First-principles data

compound  symmetry  case  observed  method  result
Li2TcO3  C2/m, no. 12  -  -  r²SCAN  density 5.12 g/cm³; energy above competing phases 5 meV/atom; cohesive energy 5.00 eV/atom
Cs2PbI2Cl2  I4/mmm, no. 139  -  -  r²SCAN  density 4.25 g/cm³; energy above competing phases -14 meV/atom; cohesive energy 2.99 eV/atom
Cs2Sn2O3  R-3m, no. 166  start: HSE06  -  GW (G0W0 from HSE06)  theoretical band gap 2.5 eV
ZnGe5As2  P2, no. 3  -  -  HSE06  theoretical band gap 0.5 eV
Y3GaGe  Pmc2_1, no. 26  -  -  r²SCAN  magnetic moment 0.0 μB/atom
Ag2TiO3 (silver titanate)  Fddd, no. 70  -  -  r²SCAN  formation energy -1.6 eV/atom
TaNCl  P2_1/m, no. 11  -  -  r2SCAN+rVV10  density 7.42 g/cm³; cohesive energy 6.25 eV/atom; states at Fermi level 0.101 per eV per atom
Sc2ZrCl4  Cm  -  -  r²SCAN  density 3.12 g/cm³; energy above competing phases 43 meV/atom; cohesive energy 4.56 eV/atom
Pd2Al2Si  P-3m1  -  -  r²SCAN  shear modulus 64 GPa; Young's modulus 167 GPa
AcTh2P2  I4/mmm  -  -  r²SCAN  formation energy -1.3 eV/atom
Li2SrCaN2  P-4m2, no. 115  -  -  diffusion Monte Carlo on cohesion (with LDA's fixed nodes, against r2SCAN)  correction by diffusion Monte Carlo to the cohesive energy -0.09 eV per atom
NaBaSb  P4/nmm  -  -  r²SCAN  volume 36 Å³/atom
Mn4NF5  P1  -  -  r2SCAN+U  volume 16 Å³/atom
TlAl(SO4)2 (aluminum thallium sulfate)  P-3m1, no. 164  -  -  r²SCAN  theoretical least direct gap 5.62 eV
FePd  Pmmm  -  -  r²SCAN  density 9.82 g/cm³; energy above competing phases 37 meV/atom; cohesive energy 4.47 eV/atom; states at Fermi level 0.74 per eV per atom
Tl2HgS2  Cmce, no. 64  -  -  rev-vdW-DF2  formation energy -0.2 eV/atom
TlPb2CmTe4  I4/mmm, no. 139  -  -  r²SCAN  volume 35 Å³/atom
YCuTe2  P3m1, no. 156  -  -  PBE  magnetic moment 0.0 μB/atom
RbCaCl3  R-3c  -  -  DD-RSH-CAM with spin-orbit coupling  theoretical band gap 8.9 eV
Ba(OH)Cl·2H2O  P4/nmm, no. 129  -  BaCl2Ba(OH)2(H2O)4 (phase not stated): formation enthalpy -3037.6 kJ/mol (298 K)  r²SCAN  formation energy -1.6 eV/atom
Hf2Ni2Sn  P3m1, no. 156  -  -  r²SCAN  formation energy -0.5 eV/atom
Si2H4O(OH)Cl  P2_1, no. 4  -  -  r2SCAN+rVV10  volume 13 Å³/atom
Fe5Co4Ga  P4/mmm, no. 123  -  -  r²SCAN  magnetic moment 0.0 μB/atom
NaSnP  P6_3mc, no. 186  -  -  PBE  density 3.56 g/cm³; energy above competing phases 26 meV/atom; cohesive energy 2.87 eV/atom
CsCaBi  P4/nmm, no. 129  -  -  PBE  formation energy -0.7 eV/atom
TlCu3Se2  C2/m  -  -  r2SCAN+rVV10  volume 19 Å³/atom
LaAgTi2O6  P4/mmm, no. 123  -  -  HSE06  theoretical least direct gap 3.66 eV; density 6.27 g/cm³; energy above competing phases 31 meV/atom
MgZnO2  I4_1/amd, no. 141  -  -  PBE  shear modulus 85 GPa; Young's modulus 216 GPa
MnCoSb  R-3m  -  -  r²SCAN  volume 17 Å³/atom
Cr3FeP4  P2_1, no. 4  -  -  r²SCAN  formation energy -0.5 eV/atom
K2Ag2V2O7  C2/m, no. 12  -  -  r2SCAN+U  theoretical band gap 2.7 eV
NiIn2S4 (nickel indium sulfide)  P-3m1, no. 164  -  -  r²SCAN  formation energy -0.6 eV/atom